Computed values

* SrCsH$_{2}$F in P4/mmm, tetragonal: r2SCAN+D3(BJ) total (electronic + ionic) dielectric constant 13.8
* SrNbNO2 in P4mm, +1.5% shear strain between [100] and [001]: DFT-PBEsol total (electronic + ionic) dielectric constant 34.6